Simulation summary

| Crystal | Space group | System | Method | Remark | KE(defect Al)/KE(mode) | Modal KE fraction (S neighbour, 2.21 Å from defect Al) | Displacement angle θ relative to ⟨111⟩ (defect Al) [deg] |
|---|---|---|---|---|---|---|---|
| zinc-blende ZnS | F-43m | Al on Zn's site next to a vacancy of Zn, charge -1, Cs symmetry, local vibrational mode: the highest of 5 found about its light atoms, mainly a stretch of S-Al | DFT (r2SCAN) | the defect has a further local mode, which wasn't calculated | 0.60 | 0.35 | 2 |